First-principles data

orthorhombic Ta-Al compound Ta₅Al₃ (No. 65) / LDA / density of states within about 0.4 eV of the Fermi level 0.624 states/eV per atom
tetragonal Pd-Au-Ag compound Pd₉Au₂Ag (No. 123) / r2SCAN / density of states within about 0.4 eV of the Fermi level 1.146 states/eV per atom
tetragonal Mg-In compound Mg₉In₄ (No. 87) / HSE12 / density of states within about 0.4 eV of the Fermi level 0.315 states/eV per atom
trigonal Mg-La-Al compound MgLa₃Al₂ (No. 164), neutral vacancy on the Al sublattice (site 3 of 3), simulation box of 48 atoms / PBEsol / density of states within about 0.4 eV of the Fermi level 0.808 states/eV per atom
orthorhombic barium lead vanadium oxide (Ba₃PbV₂O₈) (No. 38) / PBEsol / density of states within about 0.4 eV of the Fermi level 0.348 states/eV per atom / spin polarisation near the Fermi level 72.14 % / largest spin moment on one atom 0.645 μB / energy of mixing from Ba2VO4 and Pb2VO4 in the I4/mmm structure -2.819 meV/atom
V3Ag2SbS6 (P-62m) / r2SCAN / density of states within about 0.4 eV of the Fermi level 0.547 states/eV per atom
orthorhombic EuLiPSe₄ (No. 40) / r2SCAN / density of states within about 0.4 eV of the Fermi level 1.196 states/eV per atom / spin polarisation near the Fermi level 98.03 % / largest spin moment on one atom 6.893 μB
orthorhombic scandium gallium nitride (Sc₇Ga₃N₂) (No. 65), neutral interstitial Ga, simulation box of 24 atoms / LDA / density of states within about 0.4 eV of the Fermi level 0.489 states/eV per atom